When a vacuum-separated ZrO2 (001) slab containing 6 cation planes and constructed from the antipolar orthorhombic structure (space group Pbca) (indexed on a 10.1 × 5.3 × 5.1 Å cell, bare, doped with 1 Ge for Zr per 53 Å² cell, dopants in the outermost cation layer) is calculated with r²SCAN on r²SCAN+rVV10 geometries (remark: the same calculation in r2SCAN+rVV10 missed its lab check), the E_seg of Ge from mid-film, negative = favorable is -1.172 eV per Ge. When a vacuum-separated Hf0.5Zr0.5O2 (001) slab containing 6 cation planes and constructed from the antipolar orthorhombic structure (space group Pbca) (indexed on a 10.0 × 5.2 × 5.1 Å cell, Hf and Zr in alternate planes, bare, doped with 1 Ge for Hf per 53 Å² cell, dopants in the outermost cation layer) is calculated with r²SCAN+rVV10 (remark: this method missed its lab check), the E_seg of Ge from mid-film, negative = favorable is -1.209 eV per Ge.